Simulation summary

- La2CoS (Cmcm): r2SCAN+rVV10 cell volume per atom 25.6 A^3/atom
- Cs3Pb2I5Br2 (I4/mmm): r2SCAN+rVV10 cell volume per atom 49.4 A^3/atom